DFT results

At the DFT-PBE level, WCo<sub>2</sub> (I4/mmm) shows a net spin moment of 0.75 Bohr magnetons per atom.